With DFT-PBEsol, we obtain for Cu1 Li7 (Fm-3m) a ρ of 1.387 g cm⁻³, an average nearest-neighbor distance of 2.873 Å, a lattice constant a of 8.127 Å and an average nearest-neighbor distance at the 12-coordinate Li site of 2.873 Å.